(001) CrB-type strontium monogermanide surface, outermost layer half a plane of SrGe, subsurface SrGe by r²SCAN => surface energy 0.68 J/m2
W(Te0.25Se0.75)2 (P63/mmc), random solid solution by r²SCAN+rVV10 => formation energy -0.47 eV/atom
bixbyite diindium trioxide (Ia-3), complex formed by Hf substituting for In and F substituting for O (Hf_{In}–F_{O}) by HSE06 => binding energy (positive if they attract) (F_O(+1) + Hf_In(+1) → F_O–Hf_In(+2)) -0.49 eV
Ba2Ru3O9 (I23), (110) surface, ending in O over Ru and, on the other side, ending in O over O and BaRuO4 by r²SCAN => mean surface energy 0.93 J/m², mean tensile surface stress averaged over directions 0.3 N/m
Ba3VAsO8 (R-3m), random solid solution by HSE06 => calculated band gap 5.57 eV
CdZnSn2As4 (I-4), (001) surface, ending in half a plane of As over CdSn, from the bulk band edges by HSE06 => ionization energy 5.22 eV
SrAgP (P63/mmc), (10-11) surface, ending in half a plane of Sr over Ag by r²SCAN => empty surface states below conduction bottom 0.15 eV, tensile surface stress averaged over directions 0.0 N/m
GeSi2O6 (C2/c), N substituting for O (N_{O}), 8f site at (0.11, 0.3, 0.15) by r²SCAN with HSE06 band edges (remark: further charges may be stable) => zero phonon line (hole capture at charge -1) 3.56 eV, relaxation energy (hole capture at charge -1) 1.17 eV, mean phonon energy (hole capture at charge -1) 91 meV, lower bound on the Huang Rhys factor (hole capture at charge -1) 12.9, classical barrier to nonradiative capture (hole capture at charge -1) 1.22 eV, emission peak if radiative (hole capture at charge -1) 2.39 eV
Nb0.75V2.25B2 (P4/mbm), random solid solution by r²SCAN => volume 10.6 Å³/atom
(110) La2Ir3Ge5 surface (Ibam), outermost layer Ge, subsurface 2 Ir by r²SCAN => work function 4.52 eV
Cu2SnCl6 (R-3) by HSE06 => calculated layer band gap 2.21 eV
C (Fd-3m), W migration by the interstitial mechanism, diamond-cubic, charge 0 by HSE06 => migration barrier (in all three dimensions) 4.21 eV
yellow thallium monoiodide by r²SCAN+rVV10 => energy above hull 0.0 meV/atom, cohesive energy 2.63 eV/atom, density 7.20 g/cm³, formation energy with spin-orbit coupling -0.641 eV/atom; vs expt.: cohesive energy 2.1 eV per atom, density 7.1 g/cm³ (yellow rhombic), formation enthalpy -30 kcal/mol
β-gallium sesquioxide (C2/m), neutral O vacancy defect (v_{O}), Wyckoff 4i, x = 0.5, y = 0, z = 0.76, oxygen-rich growth by r²SCAN => formation energy 4.34 eV
lecontite (NH4NaSO4·2H2O), (001) surface, outermost layer H, subsurface H and 2 O, from the bulk band edges by HSE06 => electron affinity 0.87 eV
Cu3AsS3.583Se0.417 (I-42m), random solid solution by r²SCAN => mixing energy 3.0 meV/atom, interaction parameter 0.064 eV per shared site, density 4.65 g/cm³, volume above Vegard's law 0.0 %